1. C2/m β-Ga₂O₃ as a free-standing (100) film of 6 cation layers, indexed on a 12.2 × 3.0 × 5.8 Å cell, 2×1 cell, with 1 × (O added as a peroxide) on each face per 35 Å² cell: r2SCAN+rVV10 (remark: not checked against measurements) mean cation Bader charge in cation layer 1 (counted from the surface, mean of both faces) 1.95 e, mean cation Bader charge in cation layer 2 (counted from the surface, mean of both faces) 1.96 e, mean cation Bader charge in cation layer 3 (counted from the surface, mean of both faces) 1.96 e
2. gaseous BrF3, name: bromine trifluoride: ωB97M-V without VV10//ωB97X-D3(BJ) dipole moment 1.41 D
3. solid Ru(C5Me5)(C6H5BN) (C6H5BN has SMILES N#CB1C=CC=C[CH-]1), molecular crystal, SG P21/c, 4 f.u./primitive cell: rev-vdW-DF2 (remark: this method missed its lab check on differences between like compounds; this functional's sublimation energies depend on the pseudopotentials) static sublimation energy (no vibrations) 131.6 kJ/mol, sublimation enthalpy at 298 K (estimated as the static energy minus 2RT) 126.6 kJ/mol, energy to separate the crystal into unrelaxed molecules 138.0 kJ/mol, energy change of a free molecule on relaxing from its shape in the crystal -6.4 kJ/mol
4. the reaction SiHSiH* → 2 SiH* on Ru(10-15): rev-vdW-DF2 Si-Si distance in the transition state (breaking bond) 4.06 Å, magnitude of the transition state's imaginary frequency (rigid slab) 119 cm-1, net Bader charge on the adsorbate in the transition state 0.53 e, zero-point correction to the forward barrier -0.06 eV
5. an isolated pair of neutral Ca and Xe atoms, lowest electronic state found, head-on collision, by centre-of-mass energy: scalar-relativistic PBE0 (remark: not checked against measurements) distance of closest approach (at 1000 eV) 0.610 Å, distance of closest approach (at 3000 eV) 0.4189 Å
6. gas-phase dissociative electron attachment e⁻ + SnMe3I → SnMe2I + CH3⁻: B2GP-PLYP-D3(BJ)//ωB97X-D3(BJ) (remark: not checked against measurements) thermochemical threshold energy at 0 K 2.87 eV
7. alpha-quartz O₂Si (P3₂21), point defect Cu(Si), spin-polarized, total moment 4 μB at charge state +1 and 3 μB at charge state 0: HSE06 (remark: the same atoms are lower as another defect; the carrier changes its orbital on the way; a real capture probably passes through an excited state; from an extrapolated curve; such barriers missed their lab check, and real ones can be far lower) classical capture barrier from the configuration-coordinate curves (hole capture at charge 0) 0.06 eV
8. nitrogen substituting for oxygen in amorphous InGaZnO₄ with a low density of 5.53 g/cm³, O site originally coordinated by Zn (1.96 Å) and two In (2.05 and 2.07 Å): r2SCAN (remark: a learned potential made the glass; not checked against measurements, and a related check on crystals missed; a single hole may be bound too weakly; one site in one model) transition level below conduction band (0/-1) 0.37 eV, transition level above valence band (0/-1) 0.88 eV
9. aqueous Si-N scission with the HF/H₃O⁺ pair as the etchant (Si(OH)₃-NHBH₂ cluster for SiBN), associative mechanism, 3 additional explicit waters, preformed etchant complex at 1 mol/L: ωB97M-V/SMD//B3LYP-D4 (remark: this method missed its lab check) electronic energy of the third intermediate relative to the separated reactants (adduct) -47.1 kJ/mol, electronic energy of the fourth transition state relative to the separated reactants (Si-N breaks) -43.4 kJ/mol, electronic energy of the product complex relative to the separated reactants -111.6 kJ/mol
10. bare W(110) slab, reaction [C4H12NSi]* + Ta(NMe2)5 → NMe2* + [C4H12NSi]Ta(NMe2)4* (Ta(NMe2)5 = pentakis(dimethylamido)tantalum) at a full inhibitor layer of bis(dimethylamino)dimethylsilane (bound by SiMe2(NMe2)2 → SiC4H12N* + C2H6N*; 1.3 per nm²), lateral cell area 1.48 nm², under 10 Pa of gas: transition-state theory on r2SCAN+rVV10 (remark: not checked against measurements; from a constrained structure, not a true saddle; the final products' energy is unknown; with estimated vibrations) log10 of the net rate per site in s⁻¹, ignoring competing reactions (150 °C) -48.9, log10 of the net rate per site in s⁻¹, ignoring competing reactions (250 °C) -40.8, log10 of the net rate per site in s⁻¹, ignoring competing reactions (350 °C) -35.2
11. reaction VO(NH₂)₂(g) → VO(NH₂)(g) + NH₂(g): PBE0-D3(BJ)//ωB97X-D3(BJ) (remark: not checked against measurements) bond dissociation energy at 0 K 3.99 eV
12. amorphous In-Ga-Zn-O (In:Ga:Zn = 2:1:2), O atom (bonded to 2 In and 1 Zn; 3.86 Å from the defect) at interstitial H (charge -1; as a hydroxyl; nearest metals Zn at 2.3 Å, Ga at 2.5 Å, Ga at 2.5 Å, Zn at 2.6 Å and Zn at 2.8 Å): r2SCAN (remark: such values missed their lab check; a learned potential made the glass; metals trap two of the electrons, and in HSE06 such forms are almost never as stable as charge +1) quadrupole coupling C_Q of ¹⁷O 4.79 MHz, field-gradient asymmetry η 0.43
13. gallium zinc oxide (amorphous, 2 Ga per 1 Zn), 24 Zn atoms, non-defective cell, melt-quench realization 2: r2SCAN (remark: not checked against measurements; a learned potential made the glass) mean initial-state Zn 1s binding-energy shift (of the 18 bonded to 4 O, relative to the mean of all) 0.05 eV, mean initial-state Zn 1s binding-energy shift (of the 5 bonded to 5 O, relative to the mean of all) -0.30 eV
14. beta-N₄Si₃, point defect Ir(Si), spin-polarized, total moment 2 μB at charge state -1 and 1 μB at charge state -2: DD-r2SCAN (remark: the spin is unsure) transition level above valence band (-1/-2) 4.58 eV, transition level below conduction band (-1/-2) 2.38 eV
15. aqueous-phase silicon–oxygen bond cleavage by H₃PO₄ in hydrogen silsesquioxane modeled as the SiH(OH)₂–OSiH₃ cluster, explicit solvation by 3 further H2O, 1 mol dm⁻³ etchant, by an associative mechanism: ωB97M-V/SMD//B3LYP-D4 (remark: this method missed its lab check) gas-phase electronic part of the Gibbs energy barrier at 25 °C -74.2 kJ/mol, continuum solvation part of the Gibbs energy barrier at 25 °C 81.7 kJ/mol, zero-point part of the Gibbs energy barrier at 25 °C 3.6 kJ/mol, thermal enthalpy part of the Gibbs energy barrier at 25 °C -6.1 kJ/mol, entropic (-TΔS) part of the Gibbs energy barrier at 25 °C 66.2 kJ/mol
16. gas-phase reaction CH3NCHC(CH2)OH → CH2CCHNCH2 + H2O: RPBE//PBE0-D3(BJ) (remark: the same calculation in ωB97M-V missed its lab check on main-group barriers) activation enthalpy at 298 K (one step) 313.9 kJ/mol
17. wurtzite ZnO with 4.17% Cd on the cation sublattice, no applied stress, one SQS realization with cell contents Zn₄₆Cd₂O₄₈, uniformly poled (one domain): r2SCAN (remark: the same calculation in r2SCAN+rVV10 missed its lab check) piezoelectric constant d33 12.3 pm/V, piezoelectric constant d31 -6.1 pm/V, piezoelectric constant d15 -13.7 pm/V, piezoelectric constant d33,f of a clamped film (along c) 5.95 pm/V
18. amorphous In₂O₃ (a-In₂O₃), In atom (bonded to 6 O; 3.82 Å from the defect) at interstitial H (charge +1; as a hydroxyl; nearest metals In at 2.5 Å, In at 2.6 Å, In at 2.9 Å, In at 3.1 Å and In at 3.3 Å): LAK on r2SCAN geometries (remark: such values missed their lab check, which had only other elements; a learned potential made the glass; the structure isn't a minimum in HSE06) quadrupole coupling C_Q of ¹¹⁵In -183 MHz
19. N dopant at the O site of amorphous In-Zn-O with cation ratio In:Zn = 1:2, O site originally coordinated by three Zn at 1.92, 1.99 and 2.06 Å and one In at 2.28 Å: HSE06 (relaxed in HSE06) (remark: a learned potential made the glass; not checked against measurements, and a related check on crystals missed; the RPA puts such levels lower in energy; one site in one model) transition level below conduction band (+1/-1) 0.22 eV
20. amorphous In-Ga-Zn-O (In:Ga:Zn = 1:1:4), Ga atom (neighbours O at 1.80, 1.80, 1.82 and 1.92 Å; nearest metal Zn at 2.91 Å; 2.46 Å from the defect) at interstitial H (charge +1; as a hydroxyl; nearest metals Ga at 2.5 Å, Zn at 2.5 Å, Zn at 2.5 Å, Zn at 2.6 Å and Zn at 2.9 Å): HSE06 on r2SCAN geometries (remark: such values missed their lab check; a learned potential made the glass) quadrupole coupling C_Q of ⁷¹Ga 13.5 MHz, field-gradient asymmetry η 0.69
21. Re at the Σ13 (431)[-111] symmetric tilt grain boundary in bcc Mo, one solute atom per 1.01 nm²: r2SCAN (remark: this method missed its lab check) segregation energy from a substitutional site in bulk Mo (negative if bound) (most stable site) -0.36 eV
22. N dopant at the O site of amorphous In-Ga-O with cation ratio In:Ga = 1:5, O site, d(Ga–O) = 1.87, 1.89 Å and d(In–O) = 2.13 Å in the defect-free cell: HSE06 (relaxed in HSE06) (remark: a learned potential made the glass; not checked against measurements, and a related check on crystals missed; the RPA puts such levels lower in energy; one site in one model) transition level below conduction band (+1/-1) 1.15 eV
23. diamond (C), point defect Mg(C), charge state -2, free-carrier scattering neglected: PBEsol (partly with r2SCAN force constants) + T-matrix and Boltzmann transport (remark: the same calculation in r2SCAN missed its lab check on dopants that give free carriers; from a small supercell, whose images affect the defect strongly) threshold defect concentration (lowering the lattice thermal conductivity at 300 K by 10%) 1.6e+18 cm⁻³, threshold defect concentration (lowering the lattice thermal conductivity at 300 K by 50%) 2.5e+19 cm⁻³
24. interstitial O at the metastable form of the Σ5 (310)[001] symmetric tilt grain boundary in θ-CuAl2, one solute atom per 0.91 nm²: PBEsol (remark: not checked against measurements; a lower structure may exist) Rice-Wang change in the work of separation per solute atom (negative if embrittling) (solute left where the cleavage finds it) -0.11 eV
25. alpha-Al2O3 (R-3c), vacancy of Al, net spin 3 μB at charge +2 and 2 μB at charge +1: HSE06 (remark: the same atoms are lower as another defect; such energies were too low in their lab check) vertical emission energy if radiative (electron capture at charge +2) 6.06 eV, vertical photoionization energy (hole release from charge +2) 2.05 eV
26. Ar–Br pair (neutral atoms, isolated), best candidate found for the electronic ground state: scalar-relativistic r2SCAN energy of the next electron configuration found above the lowest (3 Å apart) 0.25 eV
27. polar orthorhombic (Pca21) HfO2 with Mg on 3.12% of the cation sites and compensating vacancies on 1.56% of the O sites, (111) film at 0% biaxial strain, one quasi-random Hf31MgO63 cell, uniform polarization reversal with the polar and spacer layers swapping roles: HSE06 on r2SCAN+rVV10 geometries (remark: another path to the same state is lower) computed band gap (at the transition state) 5.66 eV
28. YNi2B2 (C2/c), r2SCAN structure, axes b < c < a: HSE06 + Boltzmann transport with a constant mean free path (remark: not checked against measurements) transverse orbital magnetoresistance Δρ/ρ (averaged over three axes, with field times mean free path at 100 T nm) 1.2 %, transverse orbital magnetoresistance Δρ/ρ (averaged over three axes, with field times mean free path at 1000 T nm) 40 %, longitudinal orbital magnetoresistance Δρ/ρ (averaged over three axes, with field times mean free path at 100 T nm) 0.59 %, longitudinal orbital magnetoresistance Δρ/ρ (averaged over three axes, with field times mean free path at 1000 T nm) 16 %
29. a 5-layer stack of BN in Ab Ca Ab Ba Ab stacking, sites lettered from the bottom, anions in capitals: rev-vdW-DF2 with spin-orbit coupling (remark: not checked against measurements) computed band gap 4.15 eV
30. amorphous In-Ga-Zn-O (In:Ga:Zn = 5:1:3), Zn atom (bonded to 4 O; 3.69 Å from the defect) at an O vacancy holding one H (charge +1; as H on metal; the missing O was bonded to 2 In and 2 Zn; nearest metals Zn at 1.7 Å, In at 2.5 Å, In at 2.7 Å, Zn at 2.8 Å and Ga at 3.1 Å): r2SCAN (remark: not checked against measurements; a learned potential made the glass; includes a lasting rearrangement of the glass; without the cell's charged background, about 0.2 eV higher per unit of positive charge; with the core hole its sign may differ) initial-state Zn 1s binding-energy shift (relative to its element's mean in the defect-free film) -0.03 eV, initial-state Zn 1s binding-energy shift (relative to the same atom without the defect) -0.02 eV
31. bare, unpassivated NiSi(010) (space group No. 62, Pnma setting, b shortest), Cl atom (bonded to Si of the surface; one of 2 alike) of reacted WCl6 (split into Cl4W (on Ni and Si) and 2 × Cl (on Si)), adsorbed at a surface density of 0.89 × 10¹⁴ per cm²: PBEsol ΔSCF on r2SCAN+rVV10 geometries (remark: not checked against measurements; the thin slab distorts; the surface is metastable, as it has a lower form; other products may be lower) core-level Cl 2p3/2 binding-energy shift (relative to Cl bonded to W in gaseous WCl6, after adding the adsorbate-free surface's work function) -2.39 eV
32. SiH₄/MoSi₂(110) (tetragonal phase, Mo/Si-terminated): r2SCAN+rVV10//rev-vdW-DF2 (remark: the same calculation in rev-vdW-DF2 missed its lab check on binding energies) harmonic free energy of adsorption at 10 Pa (200 °C) -0.34 eV, harmonic free energy of adsorption at 10 Pa (300 °C) -0.11 eV, harmonic free energy of adsorption at 10 Pa (400 °C) 0.12 eV